BaPtGe3 (I4mm) / r2SCAN / bulk modulus: 84 GPa
IrMg<sub>2</sub>Gd (001) surface (Cmcm) / r2SCAN / surface energy σ: 0.92 J/m^2